{"compound": "trigonal As2 P1 Zr3", "space_group": "No. 164", "method": "r²SCAN", "mean Bader charge (Zr) [e]": 1.70, "mean Bader charge (As) [e]": -1.62, "mean Bader charge (P) [e]": -1.85}